First-principles data

- GeSiO4 (110) [C2221, orthorhombic], 15.2 Å film: HSE06@PBE electron affinity 3.62 eV
- Ge2Si3 (001) [C2/m, monoclinic], 16.1 Å film, hydrogen-capped: DFT (PBEsol) electron affinity 3.81 eV